| Compound | Symmetry | System | Functional | Remark | Result |
|---|---|---|---|---|---|
| CdZnPbO4 | P2/m | on the lattice of CdZnSnO4 | hybrid DFT (HSE06) | - | theoretical smallest direct gap 1.600 eV; 50th-percentile optical transition energy 8.413 eV |
| MnGe4Te5 | I4 | - | PBEsol+DMFT | not the ground state | largest local d moment surviving at long times in the paramagnet 4.734 μ_B; largest unscreened (instantaneous) d-shell local moment 4.764 μ_B |
| SrMg3PbN4 | P-1 | P1 order with 27% unlike pairs | B1WC | doubtful: a label or description may not fit the structure that was computed | theoretical band gap E_g 1.57 eV |
| C18H10Cl2 | P-1 | at 6 GPa | r²SCAN+rVV10 | doubtful | electron band mass 3.69 mₑ |
| LaTa2Si2C | P4/mmm | - | vdW-DF2 | - | cell volume per atom 18.7 Å3/atom |
| TaPbC2 | P3m1 | - | rev-vdW-DF2 | - | formation energy per atom 0.86 eV atom⁻¹ |
| Hf2Pt3Ni3 | Pmmm | - | DFT (r2SCAN) | - | formation energy per atom -0.87 eV atom⁻¹ |
| Co4NiCu5 | Cm | +2.4% biaxial strain in the (100) plane | PET-OMat-S (machine-learned potential) | - | strain energy 10.29 meV atom⁻¹; mean in-plane stress (negative in compression) 5.860 GPa |